Simulation summary

Task: estimate the r2SCAN result for a (010)-oriented surface of CsSnBi (C222_1, no. 20).
Answer: surface formation energy 0.2 J/m^2

Q: What does HSE06 give for La8Ga2Ti2O19 (Pm)?
A: The formation energy per atom is -3.3 eV per atom.

Q: What does r2SCAN give for BaMo4O8 (P-1, no. 2)?
A: The V/N is 14 Å^3/atom.

Task: estimate the r²SCAN+rVV10 result for Na2MgGeTe4 (I-4, no. 82).
Answer: density 4.01 g/cm³, decomposition energy ΔEd (compound minus competing phases) 68 meV atom⁻¹ and cohesive energy 2.95 eV per atom

Q: What does HSE06 give for zircon-type ScPO4 (I41/amd) (temperature: 300)?
A: The c-axis lattice thermal conductivity at 300 K from the Boltzmann transport equation with HSE06 is 19.76 W/(m·K).

Task: estimate the r2SCAN result for BeAs (Cmcm, no. 63).
Answer: formation energy per atom -0.1 eV per atom

Q: What does Boltzmann equation in PET-MAD, on a structure that the potential relaxed and DFT didn't give for Li4ScCl7 (F-43m, no. 216) (temperature: 300)?
A: The coherence (tunnelling) conductivity normalised to total κL at 300 K (BTE, MLIP force constants) is 14.00 %, the relative contribution of four-phonon processes to the scattering of heat-carrying modes at 300 K, from the Boltzmann transport equation with a machine-learned potential is 27.0 %, the Λ at κ_cum/κL = 0.5 (MLP-based phonon BTE, 300 K) is 19.8 nm, the 300 K lattice thermal conductivity (LTC) along a from the Peierls–Boltzmann equation using a machine-learned potential is 1.85 W/(m·K), the MLIP-BTE κl ∥ b at 300 K is 1.85 W/(m·K) and the c-axis lattice thermal conductivity at 300 K from the Boltzmann transport equation with a machine-learned potential is 1.85 W/(m·K).

Q: What does r²SCAN+rVV10 give for As2TeS2 (C2, no. 5)?
A: The G-modulus is 12 GPa and the Young's modulus E is 31 GPa.

Task: estimate the r2SCAN result for CoBe2 (P-62m).
Answer: V/N 9 Å^3/atom

Task: estimate the r²SCAN+rVV10 result for Na2LaSbS4 (C2, no. 5).
Answer: V/N 24 Å^3/atom

Q: What does HSE06 give for CuInHfS3 (Cmcm, no. 63)?
A: The theoretical band gap Eg is 1.5 eV.

Task: estimate the Boltzmann equation in r²SCAN+U result for Li4Fe2Cr3V3O16 (Cm) (remark: without scattering by spins).
Answer: ratio of maximum to minimum directional lattice thermal conductivity at 300 K from the Boltzmann transport equation with r2SCAN+U 1.52, lattice thermal conductivity along the least conductive direction at 300 K (BTE, r2SCAN+U) 2.60 W/(m·K) and average lattice thermal conductivity at 300 K (r2SCAN+U) 3.48 W/(m·K)